First-principles data

- N5Ta4 (space group I4/m), one B atom captured by the Ta monovacancy, B coordinated by 3 N: DFT-r2SCAN (remark: not checked against measurements) binding energy of interstitial B to the vacancy (positive if they attract, without zero-point energy) 2.06 eV, binding energy of interstitial B to the vacancy (positive if they attract, with zero-point energy) 2.07 eV
- Al3Ni2 (space group P-3m1), one B atom captured by the Al monovacancy, lowest-energy Al site, B coordinated by 6 Ni and 6 Al: PBEsol on rescaled r2SCAN geometries (remark: not checked against measurements; the lowest interstitial has a host atom off its site, which may take a high barrier to reach; in the undisturbed crystal it would dissolve less, bind to vacancies more strongly and perhaps move faster) binding energy of interstitial B to the vacancy (positive if they attract, without zero-point energy) 2.83 eV, binding energy of interstitial B to the vacancy (positive if they attract, with zero-point energy from r2SCAN) 2.83 eV